Relaxed structures from a DFT study of B on Al's site at the Al core of the 90° Shockley partial in AlAs (F-43m)

They can include metastable forms and reference structures, such as a clean host or a free molecule. Learned potentials proposed many of the starting structures, and made any amorphous part.

The defect in the dipole's cell (Al287As288B, charge +2), relaxed in r2SCAN:
576
Lattice="19.6482 -19.728 0.0167 22.0094 19.728 -0.0284 0 0 16.0645" pbc="T T T"
As 10.991 -10.272 0.017
As 17.976 -10.26 0.006
Al 20.301 -9.445 0.005
As 20.339 -6.983 0.01
As 27.23 -7.006 0.007
Al 22.66 -6.16 0.007
Al 29.54 -6.221 0.029
Al 8.615 -6.146 0.008
Al 15.712 -6.134 0.003
As 29.603 -3.754 0.022
As 8.527 -3.678 0.004
As 15.842 -3.669 0.007
As 22.788 -3.697 0.007
Al 3.827 -2.874 0.001
Al 18.208 -2.861 0.008
Al 25.112 -2.868 -0.003
As 3.513 -0.415 0.008
As 18.551 -0.417 -0.002
As 35.481 2.832 0.004
As 21.195 2.875 0.004
Al 16.657 3.696 0.035
Al 23.527 3.711 -0.002
Al 9.923 3.805 0.001
As 16.732 6.15 0.025
As 30.654 6.11 0.036
As 23.637 6.17 0.003
Al 12.182 6.997 0.005
Al 19.036 6.977 0.012
Al 25.967 6.983 0.005
Al 32.991 6.965 -0.001
As 12.165 9.428 0.002
As 19.061 9.434 0.012
As 26.002 9.449 -0.001
Al 14.467 10.222 0.039
Al 21.364 10.273 -0.001
Al 28.329 10.27 0.007
As 21.326 12.737 -0.009
As 28.303 12.741 -0.012
Al 16.725 13.483 0
Al 23.634 13.563 -0.015
Al 8.041 0.489 0.058
As 14.39 2.772 0.076
Al 30.636 3.628 0.098
As 14.434 12.666 0.08
Al 31.92 -3.023 0.233
B 14.017 0.688 0.335
As 32.475 -0.614 0.743
Al 12 0.622 1.274
As 34.779 -0.618 1.743
As 12.271 -3.599 1.862
As 28.842 -0.479 1.947
As 15.142 -0.259 1.883
Al 24.358 0.425 1.941
Al 39.337 0.436 1.946
As 11.041 2.865 1.923
As 22.019 19.309 1.943
As 16.989 -16.84 2.001
Al 19.3 -16.008 2.001
As 19.178 -13.55 2.007
As 26.073 -13.515 1.988
Al 14.481 -12.759 2.014
Al 21.488 -12.73 2.005
As 14.477 -10.274 2.01
As 21.452 -10.272 2.009
As 28.342 -10.271 2.005
Al 30.659 -9.523 2.022
Al 9.829 -9.411 2.028
Al 16.811 -9.435 2.016
Al 23.759 -9.447 2.01
As 30.646 -7.091 2.023
As 16.851 -6.961 2.022
As 23.788 -6.991 2.014
As 9.844 -6.913 2.014
Al 19.193 -6.153 2.018
Al 26.098 -6.187 2.011
Al 12.197 -6.083 1.953
As 5.041 -3.674 2.017
As 19.323 -3.69 2.027
As 26.192 -3.725 2.007
Al 35.15 -3.05 2.016
Al 21.666 -2.86 2.011
Al 28.499 -2.938 2.021
Al 7.365 -2.805 2.044
Al 14.679 -2.726 1.951
As 21.999 -0.409 1.993
Al 4.666 0.432 2.02
Al 17.492 0.438 2.011
As 4.24 2.873 1.984
As 17.784 2.881 2.033
As 24.693 2.873 1.997
Al 34.201 3.584 2.016
Al 20.086 3.712 2.019
Al 27.061 3.675 2.005
Al 6.492 3.774 1.974
Al 13.277 3.794 2.007
As 27.142 6.145 2.009
As 34.153 6.081 1.998
As 13.321 6.221 2.013
As 20.182 6.167 2.018
Al 8.72 7.023 1.973
Al 15.624 6.992 2.03
Al 22.492 7 2.012
Al 29.488 6.954 2.047
As 15.621 9.432 2.04
As 29.516 9.442 2.016
As 22.525 9.462 2.009
Al 17.916 10.254 2.02
Al 24.842 10.286 2.006
As 17.873 12.707 2.017
As 24.814 12.753 1.995
Al 20.162 13.548 2
Al 27.135 13.585 1.999
As 20.045 16.009 1.98
Al 22.331 16.851 1.971
Al 32.936 -6.308 2.129
As 7.053 -0.346 2.116
As 31.767 2.778 2.154
As 32.891 -3.871 2.27
Al 31.075 0.408 2.478
As 11.865 -0.388 3.617
Al 11.219 -2.754 3.915
As 38.125 -0.422 3.897
Al 27.69 0.41 3.903
Al 35.742 0.418 3.876
Al 9.907 3.766 3.935
As 20.448 -16.847 4.009
Al 22.744 -16.015 4.01
As 15.682 -13.56 4.016
As 22.633 -13.562 4.013
Al 18.006 -12.728 4.015
Al 24.927 -12.731 4.01
As 10.995 -10.278 4.028
As 17.978 -10.264 4.019
As 24.886 -10.284 4.018
Al 27.189 -9.489 4.014
Al 13.319 -9.402 4.012
Al 20.302 -9.447 4.019
As 27.185 -7.053 4.022
As 20.338 -6.986 4.024
As 13.34 -6.908 3.995
Al 29.501 -6.342 4.03
Al 22.657 -6.161 4.021
Al 15.687 -6.079 4.01
Al 8.687 -6.017 4.023
As 29.489 -3.924 4.013
As 36.286 -3.774 4.045
As 22.778 -3.701 4.021
As 15.776 -3.589 4.011
As 8.728 -3.491 4.018
Al 3.792 -2.877 4.008
Al 25.099 -2.882 4.014
Al 18.175 -2.843 4.029
As 3.451 -0.422 3.967
As 25.383 -0.425 3.986
Al 1.127 0.428 3.968
Al 14.125 0.424 4.042
Al 20.879 0.425 4.023
As 28.212 2.833 4.036
As 14.353 2.887 4.008
As 21.209 2.873 4.023
As 35.46 2.86 4.002
As 7.597 3.013 3.979
Al 16.65 3.703 4.032
Al 23.54 3.707 4.011
Al 37.802 3.706 3.976
As 9.877 6.211 3.954
As 16.736 6.157 4.037
As 23.65 6.171 4.014
Al 12.171 7.006 4.017
Al 19.039 6.979 4.027
Al 25.98 6.995 4.014
Al 32.993 6.956 4.013
As 12.159 9.442 4.023
As 19.061 9.433 4.024
As 26.025 9.469 4.009
Al 21.362 10.269 4.017
Al 28.356 10.311 4.016
As 21.319 12.729 4.007
As 28.365 12.802 3.999
Al 16.725 13.497 4.033
Al 23.623 13.555 4
As 23.5 16.015 3.982
Al 18.883 16.851 3.977
As 18.514 -0.4 4.068
Al 30.623 3.622 4.149
As 30.65 6.105 4.079
Al 14.472 10.207 4.055
As 14.451 12.641 4.095
Al 8.069 0.611 4.215
Al 31.699 -3.046 4.273
As 31.18 -0.628 4.807
Al 10.403 0.608 5.305
As 28.867 -0.626 5.784
As 34.812 -0.482 5.919
Al 39.297 0.424 5.918
As 11.007 2.926 5.928
As 22 19.314 5.938
As 16.963 -16.849 6.015
Al 19.28 -16.015 6.016
As 19.167 -13.555 6.027
As 26.072 -13.52 6.027
Al 14.516 -12.716 6.026
Al 21.479 -12.735 6.023
As 21.443 -10.277 6.03
As 28.346 -10.28 6.016
As 14.492 -10.242 6.019
Al 23.751 -9.456 6.027
Al 30.656 -9.507 6.047
Al 9.83 -9.415 6.033
Al 16.82 -9.413 6.021
As 23.772 -7.003 6.033
As 9.843 -6.919 6.024
As 16.851 -6.941 6.015
Al 26.083 -6.217 6.034
Al 12.186 -6.062 6.018
Al 19.195 -6.148 6.03
As 26.152 -3.766 6.032
As 5.009 -3.71 6.004
As 19.32 -3.688 6.032
As 12.246 -3.568 6.018
Al 28.463 -3.047 6.012
Al 21.663 -2.861 6.03
Al 35.128 -2.947 6.035
Al 7.319 -2.821 5.994
As 6.742 -0.418 6.013
As 21.988 -0.411 6.036
Al 4.473 0.422 6.01
Al 24.323 0.437 6.011
As 4.227 2.88 6.002
As 17.757 2.869 6.042
As 24.673 2.882 6.028
Al 13.287 3.74 6.011
Al 20.072 3.698 6.03
Al 27.029 3.697 6.022
Al 34.281 3.696 6.046
Al 6.494 3.766 5.996
As 13.303 6.184 6.019
As 20.179 6.158 6.033
As 27.132 6.161 6.029
As 34.202 6.161 6.02
Al 8.725 7.008 5.967
Al 15.606 6.98 6.044
Al 22.491 6.987 6.023
As 22.521 9.449 6.022
As 29.512 9.456 6.03
Al 17.915 10.24 6.033
Al 24.838 10.27 6.017
As 17.879 12.689 6.03
As 24.801 12.734 6.005
Al 20.16 13.551 6.012
Al 27.119 13.559 5.998
As 20.037 16.014 5.99
Al 22.323 16.853 5.984
As 30.645 -7.07 6.057
Al 32.946 -6.301 6.114
Al 14.658 -2.783 6.07
Al 17.375 0.427 6.095
Al 29.475 6.975 6.062
As 15.615 9.423 6.061
As 32.91 -3.861 6.198
As 14.994 -0.342 6.2
As 31.948 2.832 6.172
Al 32.596 0.452 6.486
As 10.222 -0.408 7.621
Al 10.835 -2.791 7.926
Al 7.942 0.428 7.933
Al 27.924 0.415 7.918
Al 35.966 0.397 7.882
Al 9.889 3.793 7.909
As 20.44 -16.849 8.026
Al 22.735 -16.013 8.018
As 15.684 -13.552 8.037
As 22.638 -13.557 8.031
Al 18.005 -12.716 8.036
Al 24.928 -12.703 8.024
As 10.991 -10.271 8.046
As 24.904 -10.257 8.035
As 17.971 -10.247 8.038
Al 27.217 -9.467 8.03
Al 13.321 -9.419 8.031
Al 20.297 -9.439 8.038
As 20.33 -6.975 8.044
As 27.233 -7.012 8.041
As 13.358 -6.938 8.013
Al 22.653 -6.156 8.041
Al 8.609 -6.148 8.03
Al 15.708 -6.13 8.042
As 36.28 -3.796 8.024
As 8.52 -3.686 8.012
As 22.778 -3.692 8.042
Al 3.802 -2.886 8.014
Al 25.105 -2.867 8.032
As 3.406 -0.435 8.029
As 25.532 -0.419 7.961
As 38.275 -0.433 7.965
Al 1.076 0.42 8.011
Al 20.863 0.424 8.042
As 35.481 2.832 8.037
As 7.643 2.886 7.974
As 21.19 2.872 8.046
As 28.24 2.854 8.008
As 14.419 3.009 8.042
Al 23.522 3.709 8.036
Al 37.805 3.713 8.01
As 9.864 6.223 7.976
As 23.635 6.167 8.038
Al 12.172 6.995 8.02
Al 19.058 7.003 8.042
Al 25.966 6.979 8.039
Al 32.991 6.966 8.03
As 12.161 9.427 8.031
As 26 9.444 8.031
As 19.069 9.453 8.044
Al 21.369 10.278 8.03
Al 28.327 10.264 8.038
As 21.321 12.738 8.022
As 28.298 12.733 8.014
Al 16.724 13.483 8.032
Al 23.627 13.556 8.012
As 23.504 16.017 7.995
Al 18.886 16.83 8.004
Al 29.543 -6.228 8.063
As 29.606 -3.759 8.055
As 15.829 -3.669 8.051
Al 18.195 -2.863 8.052
As 18.528 -0.418 8.077
Al 30.635 3.627 8.13
Al 16.704 3.763 8.05
As 30.653 6.11 8.068
As 16.759 6.201 8.052
Al 14.464 10.222 8.068
As 14.433 12.666 8.112
Al 31.922 -3.025 8.265
Al 13.984 0.617 8.309
As 32.478 -0.615 8.775
Al 11.624 0.656 9.312
As 34.782 -0.62 9.778
As 12.23 -3.548 9.91
As 10.998 2.965 9.904
Al 6.501 3.754 9.948
As 16.987 -16.841 10.037
Al 19.297 -16.006 10.037
As 19.176 -13.548 10.039
As 26.079 -13.535 10.022
Al 14.48 -12.757 10.046
Al 21.486 -12.729 10.037
As 14.475 -10.272 10.042
As 21.452 -10.272 10.041
As 28.346 -10.29 10.039
Al 23.759 -9.448 10.042
As 23.787 -6.992 10.044
As 9.84 -6.921 10.038
Al 26.099 -6.191 10.043
Al 12.181 -6.052 9.992
As 5.007 -3.704 10.037
As 26.193 -3.728 10.037
Al 7.336 -2.891 10.046
As 28.843 -0.481 9.974
As 6.932 -0.432 9.994
As 21.986 -0.408 10.045
Al 4.552 0.423 10.004
Al 24.348 0.425 9.981
Al 39.329 0.434 9.994
As 4.24 2.873 10.009
As 24.688 2.872 10.034
Al 34.201 3.584 10.048
Al 27.058 3.674 10.039
Al 13.264 3.824 10.012
As 27.14 6.143 10.043
As 34.152 6.081 10.03
As 13.307 6.246 10.05
Al 8.729 7.001 9.992
Al 22.486 6.992 10.046
As 29.514 9.439 10.048
As 22.518 9.454 10.041
Al 24.835 10.274 10.037
As 24.8 12.738 10.025
Al 20.16 13.547 10.033
Al 27.119 13.558 10.023
As 20.041 16.007 10.015
Al 22.327 16.848 10.004
As 22.008 19.306 10.006
Al 30.663 -9.537 10.059
Al 9.829 -9.417 10.057
Al 16.807 -9.427 10.053
As 30.647 -7.103 10.059
As 16.841 -6.949 10.07
Al 19.186 -6.15 10.057
As 19.311 -3.686 10.073
Al 35.151 -3.052 10.05
Al 21.656 -2.859 10.05
Al 28.5 -2.941 10.052
Al 14.679 -2.816 10.052
Al 17.476 0.416 10.122
As 17.755 2.868 10.066
Al 20.065 3.702 10.058
As 20.175 6.159 10.052
Al 15.619 6.998 10.059
Al 29.486 6.951 10.08
As 15.618 9.437 10.073
Al 17.915 10.255 10.053
As 17.871 12.708 10.051
Al 32.936 -6.312 10.163
As 15.165 -0.407 10.216
As 31.768 2.778 10.185
As 32.892 -3.876 10.303
Al 31.076 0.408 10.507
As 11.506 -0.336 11.723
As 38.122 -0.425 11.942
Al 27.696 0.409 11.931
Al 35.74 0.417 11.913
Al 9.946 3.768 11.935
As 20.459 -16.848 12.043
Al 22.753 -16.015 12.041
As 15.681 -13.562 12.047
As 22.636 -13.565 12.046
Al 18.005 -12.73 12.047
Al 24.93 -12.739 12.039
As 24.889 -10.292 12.048
Al 27.193 -9.499 12.046
Al 13.316 -9.403 12.041
As 13.335 -6.907 12.022
Al 8.672 -6.067 12.049
As 29.49 -3.927 12.044
As 22.782 -3.705 12.05
As 8.687 -3.547 12.034
Al 3.797 -2.888 12.04
Al 25.101 -2.884 12.042
Al 11.132 -2.786 11.978
As 3.486 -0.424 12.035
As 25.392 -0.428 12.014
Al 1.142 0.427 12.022
Al 7.581 0.634 12.02
As 14.301 2.885 12.032
As 35.459 2.859 12.036
As 7.628 3.017 12.009
Al 23.532 3.704 12.046
Al 37.801 3.704 12.01
As 9.87 6.202 12.006
As 23.644 6.167 12.05
Al 25.975 6.989 12.048
Al 32.992 6.954 12.045
As 26.017 9.462 12.043
Al 21.358 10.265 12.049
Al 28.348 10.296 12.049
As 21.318 12.727 12.04
As 28.348 12.785 12.03
Al 23.623 13.552 12.032
As 23.503 16.015 12.015
Al 18.883 16.848 12.014
As 10.993 -10.28 12.06
As 17.978 -10.267 12.05
Al 20.302 -9.45 12.05
As 27.187 -7.061 12.052
As 20.34 -6.99 12.054
Al 29.502 -6.346 12.062
Al 22.658 -6.163 12.051
Al 15.685 -6.089 12.084
As 36.286 -3.777 12.08
As 15.764 -3.604 12.127
Al 18.163 -2.842 12.08
Al 20.871 0.423 12.087
As 28.213 2.832 12.067
As 21.197 2.871 12.061
Al 16.622 3.692 12.063
As 16.72 6.148 12.067
As 30.65 6.104 12.111
Al 12.179 6.986 12.072
Al 19.028 6.972 12.057
As 12.157 9.424 12.07
As 19.056 9.428 12.056
Al 14.469 10.2 12.091
As 14.449 12.635 12.13
Al 16.723 13.493 12.068
As 18.5 -0.398 12.169
Al 13.955 0.443 12.192
Al 30.623 3.621 12.181
Al 31.7 -3.048 12.304
As 31.182 -0.629 12.835
As 28.87 -0.626 13.814
Al 10.979 0.635 13.838
As 16.969 -16.849 14.047
Al 19.288 -16.017 14.05
As 14.492 -10.249 14.045
Al 12.184 -6.084 14.047
As 5.021 -3.697 14.043
As 12.231 -3.586 14.044
Al 28.464 -3.046 14.041
Al 7.35 -2.879 14.028
As 34.807 -0.484 13.952
Al 4.578 0.43 14.048
Al 24.343 0.435 14.04
Al 39.307 0.424 13.956
As 4.254 2.878 14.034
As 10.997 3.013 14.008
Al 8.731 7.005 14.024
As 24.806 12.74 14.039
Al 20.162 13.55 14.047
Al 27.126 13.561 14.036
As 20.044 16.015 14.025
Al 22.332 16.854 14.022
As 22.019 19.315 13.987
As 19.169 -13.559 14.057
As 26.08 -13.526 14.057
Al 14.515 -12.721 14.056
Al 21.48 -12.739 14.056
As 21.444 -10.281 14.06
As 28.347 -10.283 14.055
Al 23.751 -9.458 14.054
Al 30.656 -9.506 14.086
Al 9.828 -9.422 14.069
Al 16.824 -9.43 14.058
As 30.644 -7.07 14.091
As 16.864 -6.964 14.06
As 23.774 -7.006 14.061
As 9.838 -6.926 14.061
Al 32.945 -6.302 14.148
Al 19.203 -6.156 14.063
Al 26.084 -6.219 14.062
As 26.155 -3.767 14.06
As 19.333 -3.699 14.063
Al 21.674 -2.867 14.061
Al 35.126 -2.948 14.068
As 6.968 -0.409 14.089
As 22.02 -0.42 14.066
As 17.728 2.868 14.076
As 24.677 2.882 14.057
Al 13.342 3.699 14.109
Al 20.055 3.694 14.064
Al 27.032 3.697 14.053
Al 34.279 3.695 14.079
Al 6.513 3.766 14.071
As 13.314 6.149 14.084
As 20.167 6.154 14.065
As 27.132 6.16 14.061
As 34.2 6.16 14.052
Al 15.61 6.971 14.084
Al 22.484 6.986 14.057
Al 29.475 6.973 14.095
As 15.614 9.414 14.097
As 22.519 9.449 14.055
As 29.509 9.453 14.064
Al 17.914 10.234 14.067
Al 24.838 10.272 14.051
As 17.88 12.685 14.064
As 32.909 -3.862 14.231
Al 14.613 -2.721 14.166
Al 17.269 0.442 14.163
As 31.947 2.831 14.204
As 14.776 -0.222 14.467
Al 32.593 0.452 14.518
As 10.338 -0.444 15.874
Al 35.964 0.397 15.912
As 13.367 -6.956 16.035
Al 10.867 -2.871 15.984
As 25.547 -0.421 15.992
As 38.27 -0.434 15.992
Al 1.141 0.424 16.036
Al 20.881 0.426 16.049
Al 27.933 0.415 15.95
As 28.243 2.854 16.039
Al 37.805 3.712 16.041
As 9.873 6.231 16.034
As 23.524 16.028 16.03
Al 18.887 16.829 16.036
As 20.455 -16.85 16.054
Al 22.749 -16.017 16.062
As 15.683 -13.554 16.068
As 22.641 -13.56 16.06
Al 18.007 -12.725 16.068
Al 24.927 -12.7 16.059
As 24.902 -10.254 16.062
Al 27.213 -9.459 16.062
Al 13.326 -9.433 16.059
As 36.28 -3.797 16.056
As 7.667 2.921 16.051
